GaAl4P4As (100) surface (Imm2), thickness t = 7.8 Å
functional: N12-SX
calculated band-gap energy: 2.02 eV